Computed values

Calculations on SnBi2Se2Te2 (space group R3m) (biaxial ε∥ = +0.8%, (0001) plane) with rVV10 yield an atomic volume of 33 Å3/atom. With HSE06 hybrid DFT, we obtain for GeH (space group P-3m1) (at the lattice parameters of SiH) a theoretical minimum direct band gap of 2.549 eV. With GGA-PBEsol, we obtain for BeCd2Zn3Te6 (space group P3m1) a Debye temperature from elastic wave velocities of 204.4 K. Calculations on Pb2ScNbO6 (space group P4/mmm) with HSE06 hybrid DFT (remark: without LO-TO splitting) yield a highest-frequency Γ mode without LO–TO splitting of 763 cm⁻¹. With r²SCAN+D3(BJ)-ATM, we obtain for BaMgCu2V2O8 (space group P-3) a directionally averaged hole effective mass (harmonic mean) of 3.255 m_e. With DFT-LDA, we obtain for ZrAuGa (space group F-43m) an elastic constant C44 of 70.51 GPa, a Voigt-Reuss-Hill Poisson ratio ν_VRH of 0.325, an isotropic aggregate VP of 4.630 km s⁻¹, a polycrystalline shear wave velocity of 2.358 km s⁻¹ and a Debye temperature from elastic wave velocities of 291.7 K. With PET-OMAD-S (machine-learned potential), we obtain for NbW (space group P4/nmm) an elastic constant C44 of 66.72 GPa, a Voigt-Reuss-Hill Poisson ratio ν_VRH of 0.347, an isotropic aggregate VP of 4.696 km s⁻¹, a polycrystalline shear wave velocity of 2.271 km s⁻¹ and a Debye temperature from elastic wave velocities of 298.1 K. With HSE06 hybrid DFT, we obtain for CN (space group Pnnm) (biaxial ε∥ = -0.5%, (010) plane) a theoretical energy band gap of 5.3 eV. Calculations on Cu2HgPbS4 (space group I-42m) (at 2 GPa) with r2SCAN meta-GGA yield an atomic volume of 22 Å3/atom. With PET-OMat-S (machine-learned potential), we obtain for LaNiGe (space group I41md) an elastic constant C44 of 23.41 GPa, a Voigt-Reuss-Hill Poisson ratio ν_VRH of 0.373, an isotropic aggregate VP of 4.067 km s⁻¹, a polycrystalline shear wave velocity of 1.831 km s⁻¹ and a Debye temperature from elastic wave velocities of 222.0 K. With GGA-PBEsol, we obtain for NbCoSi (space group F-43m) an atomic volume of 14 Å3/atom. With AK13, we obtain for Sn3PbS2Se2 (space group C2/m) (remark: doubtful) a directionally averaged hole effective mass (harmonic mean) of 0.105 m_e. With GGA-PBEsol, we obtain for LuNbO4 (space group P4/nbm) an ε∞ (isotropic average) of 5.198, a static refractive index n(0) averaged over directions of 2.280 and an extraordinary minus ordinary refractive index of 0.061. With SOGGA, we obtain for Ir2Ni4In2BC (space group I4/mmm) an atomic volume of 12 Å3/atom. With r2SCAN meta-GGA, we obtain for LiNbO3-type MgSiO3 a ΔHf of -2.9 eV/atom. Measurements on MgSiO3 (orthoenstatite, Pbca) find a formation enthalpy of -1546 kJ/mol (298 K). With r2SCAN meta-GGA, we obtain for BaInGa3 (space group I-4m2) (+1% biaxial strain in the (001) plane) a frequency of the lowest Γ-point optical mode (negative values denote imaginary frequencies) of 51.08 cm⁻¹.